Computed values

Compound & System & Functional & Remark & Result \\
\hline
gas-phase ligand exchange SiH3N(CH3)2 + Zn(C2H5)2 → SiH3CH2CH3 + Zn(N(CH3)2)(C2H5) & - & ωB97M-V//ωB97X-D3(BJ) & not checked against measurements & ΔH of reaction at 298 K 12.1 kJ mol⁻¹; free enthalpy of reaction Δ$_{r}$G at 100 °C and 1 bar 11.1 kJ mol⁻¹; free enthalpy of reaction Δ$_{r}$G at 200 °C and 1 bar 10.9 kJ mol⁻¹; free enthalpy of reaction Δ$_{r}$G at 300 °C and 1 bar 10.7 kJ mol⁻¹; free enthalpy of reaction Δ$_{r}$G at 400 °C and 1 bar 10.5 kJ mol⁻¹ \\
gaseous Ta(GeH3)Cl4 & name: tetrachloro(germyl)tantalum & binary-encounter-Bethe (BEB) theory on Hartree-Fock orbitals with an ωB97M-V threshold & not checked against measurements; Hartree-Fock's electronic state may differ from DFT's & electron-impact total ionization cross section (TICS) at 70 eV 19.9 Å²; electron-impact total ionization cross section (TICS) at 100 eV 19.1 Å²; electron-impact total ionization cross section (TICS) at 200 eV 14.7 Å²; electron-impact total ionization cross section (TICS) at 500 eV 8.46 Å²; electron-impact total ionization cross section (TICS) at 1000 eV 5.08 Å² \\
otherwise uncovered (001) face of silicon in its 2×1 reconstruction & band of the bend of SiH bonded to three Si (2 modes per cell) at the reacting site after the step SiH2* → SiH* + H* (bridging neighbouring atoms of two dimers in one row (Si and Ge)), 2.4 nm² cell & r²SCAN+rVV10 & the product may have lower forms & intensity-weighted mean harmonic frequency 614 cm^-1; harmonic band position after H → D exchange 454 cm^-1 \\
SiCl$_{2}$SiCl$_{3}$* on Si-terminated TaSi$_{2}$(10$\bar{1}$2) & - & optB88-vdW//rev-vdW-DF2 & the same calculation in rev-vdW-DF2 missed its lab check & reaction energy to form it from the gases HCl, SiH$_{4}$ and H$_{2}$ -5.35 eV \\
clean NiAl(110) surface & surface Al atom (bonded to 6 Ni and 2 Al, and to N of the adsorbate; 0.2 Å above the adsorbate-free surface's top heavy atom) beside intact adsorbed aniline, coverage 1.08 per nm² & r²SCAN+rVV10 & - & minimum bond distance r$_{min}$(Al–Ni) 2.51 Å; Al-Ni bond length (max) 2.67 Å; internuclear distance of the aluminum-aluminum bond 2.88 Å; d(Al–N_ads) 2.16 Å \\
initially clean Cu(100) after adsorption of 1.0 Br atoms per nm² & reaction Br(g) → Br(surface), 1.01 nm² cell & rev-vdW-DF2//r²SCAN+rVV10 & r2SCAN+rVV10 missed its lab check & coverage-averaged reaction energy, 0 → this coverage -3.21 eV \\
the reaction SiOH* → OH* + Si* on Ru(10-15) & - & harmonic transition-state theory on RPBE//rev-vdW-DF2 & - & log10(k$_{f}$/s⁻¹) at 200 °C 1.6; log10(k$_{f}$/s⁻¹) at 300 °C 3.5; log10(k$_{f}$/s⁻¹) at 400 °C 4.9; 300 °C reverse rate constant per site at unit coverages, log10(k/s⁻¹) 4.7 \\
β-Si3N4(0001) with 6.0 NH2 and 6.0 NH per nm² & band of the bend of NH bonded to two Si (one mode per cell) at the reacting site before the step N-MoF5* + N2H4 → N-MoF4(NHNH2)* + HF (earlier: MoF6 binds at N-H and loses F as HF; one surface proton had also moved), 1.5 nm² cell & r²SCAN+rVV10 & not checked against measurements & IR intensity per cell with the field normal to the surface 4.6 km/mol \\